First-principles data

ZrIn15As16 (space group I-42m) by r2SCAN+rVV10 -> cell volume per atom 28.2 Å3/atom
monoclinic Sr2SiO4 by r2SCAN -> separation between the STH level and the top of the valence band 2.66 eV, energy gain upon hole self-trapping 1.06 eV, O-site self-trapped hole (STH) level above the valence band edge 2.66 eV
KNa3WO5 (space group C2/m, monoclinic) by r2SCAN -> bulk modulus B_0 55 GPa
Mg8NiAl15O32 (space group R-3m, rhombohedral) by r2SCAN -> calculated density 3.67 g/cm³, E_compound − E_competing phases 4 meV/atom, E_coh per atom 6.06 eV/atom
ScHfSn (space group P4/nmm, tetragonal) by r2SCAN, for its lowest face -> surface energy 0.79 J m⁻², electron work function 3.55 eV
Pd2AgAu (space group R3m) by r2SCAN -> bulk modulus B_0 155 GPa
half-Heusler LiBeSb by the study of doping limits (r2SCAN, against HSE06's band edges) -> E_C − E_F at the n-type doping limit 1.28 eV, p-type doping limit above the VBM -0.90 eV
Tl2Hg5Te8 (space group I-4m2), (100) surface by r2SCAN+rVV10 -> E_surf 0.29 J m⁻²
Ti7GeV16O56 (space group R-3, rhombohedral) by HSE06 -> calculated E_g (with SOC) 3.49 eV
W (space group Pm-3n), (221) surface by r2SCAN -> E_surf 3.91 J m⁻²; vs observed: W (Im-3m): mean surface energy 2.9 J/m² (crystal-vapor)
Mg2CdZn2Se5 (space group C2) by r2SCAN+rVV10 -> G-modulus 20 GPa, Young's modulus 55 GPa
Sr7Cu8VO16 (space group Imm2, orthorhombic) by r2SCAN+U -> G-modulus 52 GPa, Young's modulus 136 GPa
Ir2Si (space group Pnma, orthorhombic) by r2SCAN -> ΔE for the lowest-energy site swap of two unlike atoms 2.53 eV
Bi2ZnO6 (space group P42/mnm, tetragonal) by r2SCAN -> cell volume per atom 12.8 Å3/atom
Sc6Rh7Al16 (space group Fm-3m, cubic) by r2SCAN+rVV10 -> magnetic moment per atom 0.00 μ_B/atom
Sc2InHf2N3 (space group P63/mmc, hexagonal) by r2SCAN -> magnetic moment per atom 0.00 μ_B/atom
Co3Ga2 (space group R-3m, rhombohedral), (01-12) slab by r2SCAN -> E_surf 1.64 J m⁻²
Y2Sc3Rh2 (space group C2/m, monoclinic) by PBEsol -> formation energy per atom -0.56 eV/atom
W2Si (space group Fddd, orthorhombic), (010) slab by PBEsol -> work function 4.37 eV
Gd3B2N4 (space group Immm), (121) surface by r2SCAN -> E_surf 1.41 J m⁻²
AgZn2InS4 (space group I-4, tetragonal) by r2SCAN+rVV10 -> hydrogenic donor binding energy 30.4 meV, a_B* of a hydrogen-like donor 26.1 angstrom, static permittivity ε_s in the screened Coulomb potential of a point charge 9.1
FeCu47Sn16 (space group Cm, monoclinic), dilute Fe dopant by r2SCAN -> dopant solution energy 0.64 eV, enthalpy of solution of the dopant at saturation 0.64 eV, volume change per dopant atom 0.9 Å^3, dopant–vacancy binding energy 0.00 eV
SrTiN2 (space group P4/nmm, tetragonal) by HSE06 -> N_v*K* for holes (HSE06) 2.7, smallest principal hole effective mass (HSE06) 0.46 m_0, largest eigenvalue of the HSE06 hole effective mass tensor 2.66 m_0, smallest HSE06 direct gap between the top two valence bands near the band edge 0.00 eV, assured hole Fermi surface complexity factor (HSE06) 2.3, assured hole density-of-states effective mass (HSE06) 1.10 m_0
LiNiBO3 (space group P-6, hexagonal), neutral Ni vacancy (VNi) by r2SCAN+U -> total magnetic moment change ΔM upon vacancy formation -4 μB